Simulation summary

Calculations on Mn2Fe2Ni2Pd in Imm2, #44 with r²SCAN yield a density of electronic states g(E) within roughly 0.4 eV on either side of the Fermi level of 0.636 states/eV per atom, a spin polarization around the Fermi energy of -46.43 % and a largest atomic spin magnetic moment of 3.687 μB.
Calculations on a neutral Rh vacancy (site 4 of 4) in Sc2TaRh9 in P4/mmm, #123 (48-atom host supercell) with GGA-PBEsol yield a density of electronic states g(E) within roughly 0.4 eV on either side of the Fermi level of 0.933 states/eV per atom.